Computed values

Rh(CH2CHCH2)(CO)2* + H* → Rh(CO)2* + CH3CHCH2* on Rh(211) / harmonic transition-state theory on RPBE//rev-vdW-DF2 (remark: the saddle is only one stage's, and another may be higher; DFT didn't follow the whole path) / log10 of the forward rate constant in s⁻¹ (200 °C, per site at unit coverages) 3.2 / log10 of the forward rate constant in s⁻¹ (300 °C, per site at unit coverages) 4.9 / log10 of the forward rate constant in s⁻¹ (400 °C, per site at unit coverages) 6.1 / log10 of the backward rate constant in s⁻¹ (300 °C, per site at unit coverages) 3.7
adsorbed CH2 on a bare α-Al2O3 (0001) surface, coverage 0.73 per nm², intact / ωB97M-V//r2SCAN+rVV10 (remark: not checked against measurements) / adsorption energy (negative if bound) -3.05 eV
dimerized (100) face of Si0.5Ge0.5 (2×1 reconstruction, every dimer atom singly Cl-terminated), reaction SiH2Cl2 → SiH2Cl* + Cl* (opening one of the surface's Si-Ge bonds), 1.22 nm² cell, gas at 10 Pa / transition-state theory on HSE06-D3(BJ)//r2SCAN+rVV10 (remark: r2SCAN+rVV10 missed its lab check on sticking probabilities; a lower path may exist; one random arrangement of the alloy; with estimated vibrations) / log10 of the rate constant of the reaction from the adsorbed state in s⁻¹ (250 °C) -10.9
C54-TiSi2, gold dopant on a titanium site / PBEsol (remark: not checked against measurements) / relaxation volume 3.1 Å³ / slope of the formation energy with tensile biaxial strain in the (001) plane -44 meV/% / slope of the formation energy with tensile strain under uniaxial stress along [100] 6 meV/%
gas-phase reaction CH2CHCCH → CHCHCCH + H / a collision-limit estimate on r2SCAN-D4//PBE0-D3(BJ) with Lindemann falloff (remark: not checked against measurements) / log10 of an upper bound on the rate constant in s⁻¹ (300 °C, in 100 Pa of N2) -24.2
a-In–Ga–Zn–O with cation ratio In:Ga:Zn = 1:3:2, O atom (bonded to 1 Ga and 3 Zn; to 1 Ga and 2 Zn without the defect; 2.69 Å from the defect) at an O vacancy (charge 0; the missing O was bonded to 1 In, 1 Ga and 1 Zn; nearest metals Zn at 1.5 Å, Ga at 1.6 Å, In at 2.5 Å, Ga at 3.1 Å and Ga at 3.1 Å) / r2SCAN (remark: not checked against measurements; a learned potential made the glass; with the core hole its sign may differ) / initial-state O 1s binding-energy shift (relative to its element's mean in the defect-free film) 0.45 eV / initial-state O 1s binding-energy shift (relative to the same atom without the defect) 0.17 eV
Mo (110), bare, reaction MoO2Cl2 → MoO2Cl2* (between the inhibitors) at a full inhibitor layer of butylamine (bound by BuNH2 → C4H10N* + ½ H2; 5.9 per nm²), less one molecule per cell,, 1.54 nm² cell / rev-vdW-DF2//r2SCAN+rVV10 (remark: not checked against measurements; the inhibitors move aside, over an unknown barrier; the top may be a constrained point on the way into the layer) / transition-state energy (relative to the separated reactants) 0.53 eV
gaseous SeH(OMe), name: hydrido(methoxo)selenium / ωB97M-V without VV10//ωB97X-D3(BJ) / dipole moment 1.43 D
acac(ads) + HCOOH(ads) → Hacac(ads) + HCOO(ads) on Ir(111), Hacac: acetylacetone (enol), acac: acetylacetonate / harmonic transition-state theory on rev-vdW-DF2 (remark: this method missed its lab check on barriers) / log10 of the forward rate constant in s⁻¹ (200 °C, per site at unit coverages) 12.2 / log10 of the forward rate constant in s⁻¹ (300 °C, per site at unit coverages) 12.2 / log10 of the forward rate constant in s⁻¹ (400 °C, per site at unit coverages) 12.2 / log10 of the backward rate constant in s⁻¹ (300 °C, per site at unit coverages) 8.9
Ru (space group No. 194), unsupported (10-10) film with a thickness of 3.05 nm, made, 26 atomic layers, both faces Ru-terminated and cut 0.78 Å above the next layer / r2SCAN (remark: magnetic here, unlike the bulk, perhaps spuriously) / relaxed interlayer spacing (layers 1 and 2 from the top) 0.686 Å / relaxed interlayer spacing (layers 2 and 3 from the top) 1.544 Å / relaxed interlayer spacing (layers 3 and 4 from the top) 0.775 Å
Ir in place of one Al atom 2.1 Å below the Al/Ni-terminated NiAl(110) surface / rev-vdW-DF2 / height of Ir above the clean surface's top atoms -2.12 Å / displacement of Ir from the lattice site 0.01 Å / distance from Ir to the nearest Ni 2.52 Å / distance from Ir to the nearest Al 2.76 Å / Bader charge of Ir -1.28 e / largest displacement of a host atom 0.17 Å
ionization equilibrium [Zn(C5H7O2)(H2O)4]⁺ ⇌ H⁺ + [Zn(C5H7O2)(OH)(H2O)3] in aqueous media, ligand, in any protonation state: acetylacetonate / LC-ωPBE-D3(BJ)/SMD//B3LYP-D4 with no outer waters and a literature proton hydration energy (remark: the same calculation in ωB97M-V/SMD missed its lab check; the method's mean absolute error on like measurements is 4.1 log units) / pKa at 25 °C 12.5